thortveitite-type In2Ge2O7, at 5 GPa by PBE0@PBE => computed smallest direct gap 4.497 eV [measured: In2Ge2O7 (C2/m) at ambient pressure: band gap = 4.43 eV]
HgP2 [P2_1/c], cell parameters taken from ZnP2 by hybrid DFT (HSE06) => computed smallest direct gap 1.382 eV
TiSe2, 2D sheet, cell parameters taken from SnSe2 by DFT-PBEsol => computed smallest direct gap 0.294 eV
HfZr4O10 [I4/m], +1% isotropic strain within the (100) plane by hybrid DFT (HSE06) => computed smallest direct gap 5.171 eV
ScTaO4 [Cmc2_1] by revTPSS => computed smallest direct gap 3.533 eV
BiSbS3, 2D sheet by DFT-PBE => computed smallest direct gap 1.326 eV
GaB2N2P [Cm], at 15 GPa by GLLB-SC => computed smallest direct gap 1.940 eV
Zn2PI [R3m] by HSE06@PBE => computed smallest direct gap 1.812 eV